First-principles data

1. BaCu6As2 (P4/mmm): r²SCAN density 7.29 g/cm³, energy above competing phases 14 meV/atom, cohesive energy 3.79 eV/atom, states at Fermi level 0.33 per eV per atom
2. Nb4O9Sr2Ta (No. 123): r²SCAN surface energy of the lowest termination of the easiest face 0.88 J/m², work function of the lowest termination of the easiest face 3.16 eV
3. Cu2MgS3SeSi (No. 8): HSE06 calculated least direct gap 2.68 eV, calculated band gap with spin-orbit coupling 2.67 eV, density 3.74 g/cm³, energy above competing phases 7 meV/atom
4. Mg2PtY (No. 63): a learned potential, on slabs that it relaxed and DFT didn't mean surface energy of the equilibrium shape, from slabs that a learned potential relaxed and DFT didn't 1.20 J/m², share of the equilibrium shape on its main form of face, from slabs that a learned potential relaxed and DFT didn't 20 %, flatness of the equilibrium shape, from slabs that a learned potential relaxed and DFT didn't 1.015, elongation of the equilibrium shape, from slabs that a learned potential relaxed and DFT didn't 1.07, sphericity of the equilibrium shape, from slabs that a learned potential relaxed and DFT didn't 0.96
5. BCo6Si2(11-21) surface (No. 189): the study of adsorption in BEEF-vdW (on RPBE's structures) spread of the adsorption energy of O over BEEF-vdW's ensemble 0.21 eV
6. Hf2Pt3Zn (P4mm), (110) surface: r²SCAN work function 4.48 eV
7. Ba16Cu31LiO32(10-1) surface (No. 12): r²SCAN (remark: may be polar) surface energy 0.84 J/m2
8. Mn2NZn (No. 63): r²SCAN formation energy -0.39 eV/atom